Computed values

Q: What does RPBE//rev-vdW-DF2 give for the reaction Mo((CH3)3CN)2* + O* → Mo(CH3C(CH2)(CH3)N)((CH3)3CN)* + OH* on Mo(110) (remark: a ligand is bound by another atom than usual)?
A: The transition-state energy relative to the separately adsorbed reactants is 1.50 eV.

Task: estimate the RPBE//rev-vdW-DF2 result for the RuHF4* + H* → RuF4* + H2* step on the (0001) surface of Ru (remark: a much lower path may exist; DFT didn't follow the whole path).
Answer: transition-state energy relative to the separately adsorbed reactants 1.24 eV

Q: What does r2SCAN+rVV10//rev-vdW-DF2 give for the reaction Rh(acac)3* + O* → Rh(CH3C(O)CHC(CH2)O)(acac)2* + OH* on Rh(111) precovered with 5.1 O per nm² (1.57 nm² cell, acac: acetylacetonate) (remark: the same calculation in rev-vdW-DF2 missed its lab check on clean surfaces' barriers; the slab's lower magnetic state isn't used)?
A: The transition-state energy relative to the separately adsorbed reactants is 1.37 eV.